free pair of neutral sodium and silver atoms, lowest electronic state found, relative to the separate atoms by scalar-relativistic MP2 (remark: not checked against measurements) → interaction potential at an internuclear distance of 0.5 Å 1012.2 eV, interaction potential at an internuclear distance of 0.6 Å 571.9 eV, interaction potential at an internuclear distance of 0.7 Å 342.6 eV, interaction potential at an internuclear distance of 0.8 Å 214.7 eV, interaction potential at an internuclear distance of 0.9 Å 138.6 eV, interaction potential at an internuclear distance of 1 Å 90.55 eV
free pair of neutral silver and tantalum atoms, lowest electronic state found, relative to the separate atoms by scalar-relativistic Hartree-Fock (remark: not checked against measurements) → interaction potential at an internuclear distance of 0.4 Å 7713.7 eV, interaction potential at an internuclear distance of 0.45 Å 5328.5 eV, interaction potential at an internuclear distance of 0.5 Å 3757.5 eV, interaction potential at an internuclear distance of 0.6 Å 2019.1 eV, interaction potential at an internuclear distance of 0.7 Å 1154.3 eV, interaction potential at an internuclear distance of 0.8 Å 674.4 eV
free pair of neutral boron and zirconium atoms, lowest electronic state found, relative to the separate atoms by scalar-relativistic LDA (remark: not checked against measurements) → interaction potential at an internuclear distance of 1.5 Å -1.165 eV, interaction potential at an internuclear distance of 1.6 Å -2.548 eV, interaction potential at an internuclear distance of 1.8 Å -3.684 eV
free pair of neutral hydrogen and ruthenium atoms, lowest electronic state found, relative to the separate atoms by scalar-relativistic ωB97M-V (remark: not checked against measurements) → interaction potential at an internuclear distance of 1.2 Å -0.734 eV, interaction potential at an internuclear distance of 1.3 Å -1.834 eV
free pair of neutral scandium and bismuth atoms, lowest electronic state found, relative to the separate atoms by scalar-relativistic MP2 (remark: not checked against measurements) → interaction potential at an internuclear distance of 1 Å 201.6 eV
free pair of neutral arsenic and tellurium atoms, lowest electronic state found, relative to the separate atoms by scalar-relativistic CCSD(T) (remark: not checked against measurements) → interaction potential at an internuclear distance of 1.4 Å 36.02 eV, interaction potential at an internuclear distance of 1.5 Å 23.02 eV, interaction potential at an internuclear distance of 1.6 Å 14.04 eV, interaction potential at an internuclear distance of 1.8 Å 3.702 eV, interaction potential at an internuclear distance of 2 Å -0.802 eV, interaction potential at an internuclear distance of 2.2 Å -2.419 eV
an isolated pair of neutral C and S atoms, lowest electronic state found, relative to the separate atoms by scalar-relativistic Hartree-Fock (remark: not checked against measurements) → interaction potential at an internuclear distance of 0.35 Å 707.2 eV, interaction potential at an internuclear distance of 0.4 Å 502.7 eV, interaction potential at an internuclear distance of 0.45 Å 367.3 eV, interaction potential at an internuclear distance of 0.5 Å 275.9 eV, interaction potential at an internuclear distance of 0.6 Å 167.5 eV, interaction potential at an internuclear distance of 0.7 Å 108.5 eV
free pair of neutral aluminum atoms, lowest electronic state found, relative to the separate atoms by scalar-relativistic PBE0 (remark: not checked against measurements) → interaction potential at an internuclear distance of 0.1 Å 12485.8 eV, interaction potential at an internuclear distance of 0.125 Å 8767.1 eV, interaction potential at an internuclear distance of 0.15 Å 6471.0 eV, interaction potential at an internuclear distance of 0.2 Å 3827.2 eV, interaction potential at an internuclear distance of 0.25 Å 2412.1 eV, interaction potential at an internuclear distance of 0.3 Å 1601.3 eV
free pair of neutral iron and cobalt atoms, lowest electronic state found, relative to the separate atoms by scalar-relativistic PBE0 (remark: not checked against measurements) → interaction potential at an internuclear distance of 0.25 Å 7584.3 eV, interaction potential at an internuclear distance of 0.3 Å 4888.6 eV, interaction potential at an internuclear distance of 0.35 Å 3324.0 eV, interaction potential at an internuclear distance of 0.4 Å 2357.0 eV, interaction potential at an internuclear distance of 0.45 Å 1626.1 eV, interaction potential at an internuclear distance of 0.5 Å 1129.5 eV
free pair of neutral titanium and cadmium atoms, lowest electronic state found, relative to the separate atoms by scalar-relativistic MP2 (remark: not checked against measurements) → interaction potential at an internuclear distance of 0.7 Å 574.4 eV, interaction potential at an internuclear distance of 0.8 Å 341.7 eV, interaction potential at an internuclear distance of 0.9 Å 213.5 eV, interaction potential at an internuclear distance of 1 Å 138.2 eV, interaction potential at an internuclear distance of 1.1 Å 91.31 eV, interaction potential at an internuclear distance of 1.2 Å 61.18 eV
an isolated pair of neutral Fe and As atoms, lowest electronic state found, relative to the separate atoms by scalar-relativistic r²SCAN (remark: not checked against measurements) → interaction potential at an internuclear distance of 1.2 Å 37.67 eV, interaction potential at an internuclear distance of 1.3 Å 22.90 eV, interaction potential at an internuclear distance of 1.4 Å 13.28 eV, interaction potential at an internuclear distance of 1.5 Å 7.202 eV, interaction potential at an internuclear distance of 1.6 Å 3.389 eV, interaction potential at an internuclear distance of 1.8 Å -0.568 eV
an isolated pair of neutral Te and Pb atoms, lowest electronic state found, relative to the separate atoms by scalar-relativistic CCSD(T) (remark: not checked against measurements) → interaction potential at an internuclear distance of 1 Å 376.9 eV, interaction potential at an internuclear distance of 1.1 Å 240.6 eV
free pair of neutral argon and zirconium atoms, lowest electronic state found, relative to the separate atoms by scalar-relativistic ωB97M-V (remark: not checked against measurements) → interaction potential at an internuclear distance of 0.6 Å 771.4 eV, interaction potential at an internuclear distance of 0.7 Å 483.1 eV, interaction potential at an internuclear distance of 0.8 Å 311.8 eV, interaction potential at an internuclear distance of 0.9 Å 202.8 eV, interaction potential at an internuclear distance of 1 Å 133.3 eV, interaction potential at an internuclear distance of 1.1 Å 89.98 eV
free pair of neutral rubidium and rhodium atoms, lowest electronic state found, relative to the separate atoms by scalar-relativistic r²SCAN (remark: not checked against measurements) → interaction potential at an internuclear distance of 1.3 Å 44.87 eV, interaction potential at an internuclear distance of 1.4 Å 27.71 eV, interaction potential at an internuclear distance of 1.5 Å 16.69 eV, interaction potential at an internuclear distance of 1.6 Å 9.642 eV, interaction potential at an internuclear distance of 1.8 Å 2.479 eV, interaction potential at an internuclear distance of 2 Å 0.015 eV
free pair of neutral argon atoms, lowest electronic state found, relative to the separate atoms by scalar-relativistic PBE0 (remark: the same calculation in r2SCAN missed its lab check on noble gases' repulsion below 80 eV) → interaction potential at an internuclear distance of 0.15 Å 11297.2 eV, interaction potential at an internuclear distance of 0.2 Å 6493.4 eV, interaction potential at an internuclear distance of 0.25 Å 4145.0 eV, interaction potential at an internuclear distance of 0.3 Å 2859.0 eV, interaction potential at an internuclear distance of 0.35 Å 1975.1 eV, interaction potential at an internuclear distance of 0.4 Å 1404.1 eV
free pair of neutral helium and lanthanum atoms, lowest electronic state found, relative to the separate atoms by scalar-relativistic CCSD(T) (remark: not checked against measurements) → interaction potential at an internuclear distance of 0.35 Å 672.2 eV, interaction potential at an internuclear distance of 0.4 Å 488.0 eV, interaction potential at an internuclear distance of 0.45 Å 365.9 eV, interaction potential at an internuclear distance of 0.5 Å 280.2 eV, interaction potential at an internuclear distance of 0.6 Å 169.6 eV, interaction potential at an internuclear distance of 0.7 Å 104.9 eV